{"compound": "orthorhombic Al₃P₂Sb", "space_group": "Imm2, no. 44", "system": "(010) surface plane, 12.1-Å-thick slab", "method": "r²SCAN", "computed min. direct gap [eV]": 1.187}
{"compound": "triclinic MgMnVP₂O₈F₂", "space_group": "P-1, no. 2", "system": "neutral interstitial vanadium, 30-atom supercell, elemental reference states", "method": "WC", "remark": "doubtful: it includes the strain energy of another functional's geometry", "formation energy E_f [eV]": -1.11}
{"compound": "tetragonal YZnGa₃", "space_group": "I4mm, no. 107", "system": "(100) surface plane, 8.3-Å-thick slab", "method": "HSE", "workfunction [eV]": 4.21}
{"compound": "monoclinic ordered AgInS₁.₅Se₀.₅", "space_group": "C2, no. 5", "system": "S-site Te (site 1 of 2), site fraction 1/12", "method": "GGA-PBEsol", "computed HOMO-LUMO gap [eV]": 0.141}
{"compound": "FePt2Ni5", "space_group": "Cmmm", "system": "neutral Pt-on-Fe antisite, 32-atom cell, from the pure elements", "method": "r²SCAN", "formation energy E_f [eV]": 0.58}
{"compound": "monoclinic Ta₅Co", "space_group": "C2/m, no. 12", "method": "MACE-MPA-0 (machine-learned potential)", "remark": "without LO-TO splitting", "highest phonon wavenumber at q = 0 (without LO–TO splitting) [cm⁻¹]": 150}
{"compound": "orthorhombic TiTe₅", "space_group": "Cmcm, no. 63", "system": "two-dimensional structure, number of layers: 1", "method": "MGGAC", "computed bandgap [eV]": 0.00}
{"compound": "orthorhombic CuCN₂", "space_group": "Cmcm, no. 63", "system": "(100) surface plane, 7.4-Å-thick slab", "method": "SevenNet-l3i5 (machine-learned potential)", "surface formation energy [J/m2]": 0.76}
{"compound": "monoclinic GaTaO₄", "space_group": "C2/m, no. 12", "system": "(110) surface plane, 3.6-Å-thick slab", "method": "r²SCAN", "valence band maximum below the vacuum level [eV]": 7.64}
{"compound": "monoclinic Ta₄W₃", "space_group": "Cm, no. 8", "method": "PET-OMAD-S (machine-learned potential)", "remark": "without LO-TO splitting", "highest phonon wavenumber at q = 0 (without LO–TO splitting) [cm⁻¹]": 192}
{"compound": "orthorhombic ScNbCo₂Sb₂", "space_group": "Pmn2₁, no. 31", "method": "GGA-PBEsol", "bulk modulus [GPa]": 147}
{"compound": "monoclinic AsP", "space_group": "C2/m, no. 12", "system": "two-dimensional structure, thickness of 2 layers", "method": "HSE06+D3(BJ)", "valence band maximum below the vacuum level [eV]": 5.64}